## hexagonal NbB$_{2}$ (P6/mmm), vacancy-mediated Pt diffusion, on Nb's site, paired with a vacancy of Nb
r2SCAN results
Bader charge of Pt in the lowest-energy configuration: -0.44 e
μ(Pt) in the lowest-energy state: 0 μ_B
defect-induced volume change upon relaxation, lowest-energy state: -0.5 Å^3
d$_{min}$(Pt-B) in the lowest-energy configuration: 2.10 Å